First-principles data

cesium lithium calcium iodide (Cs2Li2CaI6) in C2/m by r2SCAN+rVV10 => shortest Li–I distance 2.60 Å, shortest Ca–I distance 3.11 Å, shortest Cs–I distance 3.84 Å
lithium barium yttrium bromide (LiBaYBr6) in P-31c by r2SCAN+rVV10 => shortest Li–Br distance 2.74 Å, shortest Y–Br distance 2.79 Å, shortest Ba–Br distance 3.21 Å
CsNaGa2I8 in R-3 by r2SCAN+rVV10 => shortest Ga–I distance 2.55 Å, shortest Na–I distance 3.19 Å, shortest Cs–I distance 4.09 Å
Fe(O2)F2 in P-1 by r2SCAN+U+rVV10 => O–O nearest-neighbor distance 1.21 Å, shortest Fe–F distance 2.01 Å
Sc6Ru5Rh intermetallic in Immm by DFT (r2SCAN) => shortest Sc–Ru distance 2.75 Å, shortest Sc–Rh distance 2.78 Å
Pd4SbAs in Cmc2_1 by DFT (r2SCAN) => shortest Pd–As distance 2.47 Å, shortest Pd–Sb distance 2.64 Å
Tl2GeBrCl3 in I4mm by r2SCAN+rVV10 => shortest Ge–Cl distance 2.54 Å, shortest Ge–Br distance 2.89 Å, shortest Tl–Br distance 3.10 Å, shortest Tl–Cl distance 3.11 Å
C16H22Cl6F2N2Sn in P-1 by r2SCAN+rVV10 => shortest N–H distance 1.03 Å, shortest H–C distance 1.08 Å, shortest C–F distance 1.35 Å, C–C nearest-neighbor distance 1.38 Å, shortest H–Cl distance 2.31 Å, shortest Sn–Cl distance 2.43 Å